With r2SCAN, we obtain for P in place of Ni at the Pnma-NiSi(010)/TaN(0001) coincidence interface, the latter Ta-terminated and WC-type (most favorable segregation site, 1 solute per 1.42 nm², supercell with 5:19 surface cells, rotation angle 7.4°, in-plane strains in TaN of 3.5% and -3%) (remark: an idealized interface, with no sites tried inside the TaN) a shortest P-Ni distance from the solute of 2.28 Å, a shortest P-Si distance from the solute of 2.39 Å, a shortest P-Ta distance from the solute of 2.53 Å, a Bader charge of the P solute of -1.10 e and a Voronoi volume of the P solute of 13.2 Å³.